Y2PtTe (space group #166)
functional: HSE
lowest Γ-point phonon frequency excluding acoustic modes (imaginary reported as negative): 87.98 cm⁻¹

Nb2CrMn (space group #225), [001] axis strained uniaxially by -1%
functional: HISS
lowest Γ-point phonon frequency excluding acoustic modes (imaginary reported as negative): 242.9 cm⁻¹